Compound	Symmetry	Case	Method	Remark	Result
FeCoIn	I4mm	-	r2SCAN meta-GGA	-	magnetization M 1.53 Bohr magnetons per atom
Mg₃Hg₂S₃Te₂	No. 119	-	MS2	doubtful	reciprocal of the direction-averaged inverse hole effective mass 0.345 m0
Ca3LuNP2	Immm	-	r2SCAN meta-GGA	-	bulk elastic modulus 75 GPa
V8Au	I4/mmm	-1% uniaxial strain along [001]	DFT (PBEsol)	-	average volume per atom 13.3 Å^3/atom
Hf₂Zr₂NbN₅	No. 166	-	r2SCAN+SOC	-	average volume per atom 11.6 Å^3/atom
RbCaSbI₆	No. 149	-	DFT-LDA	doubtful: it relaxed to a cell whose proportions differ from the given one's by over 8%	average volume per atom 42.9 Å^3/atom
CH₄N₂Se	No. 18	-	HSE06+D3	doubtful	reciprocal of the direction-averaged inverse hole effective mass 1.365 m0
ScMnNS	P4/mmm	-	r2SCAN meta-GGA	-	average volume per atom 14.1 Å^3/atom
zincblende ZnPo	-	-	PBEsol+SOC	-	enthalpy of formation -0.07 eV/atom
CoTi2VO6	R3	-	PBE+U	-	enthalpy of formation -2.81 eV/atom
Ba₂YFe₃O₈	No. 123	-	DFT (PBEsol)	doubtful	average volume per atom 12.0 Å^3/atom
WMoNi₂	No. 123	-	DFT (PBEsol)	-	average volume per atom 12.9 Å^3/atom